First-principles data

compound & symmetry & theory & result \\
\hline
monoclinic Zn$_{4}$PSeSCl & Pc, no. 7 & HSE06 & computed lowest direct bandgap 2.75 eV; computed fundamental gap including spin–orbit effects 2.72 eV; mass density 4.13 g cm⁻³; E$_{compound}$ − E$_{competing}$ phases 19 meV per atom \\
rhombohedral Fe$_{12}$Na$_{12}$Te$_{7}$SeO$_{48}$ & R$\bar{3}$, no. 148 & HSE06 & computed lowest direct bandgap 3.74 eV; computed fundamental gap including spin–orbit effects 3.67 eV \\